Computed values

ordered Sc0.6Al0.4N (C2/m) | r2SCAN | mean distance from Al to its 6 nearest neighbours 2.115 Å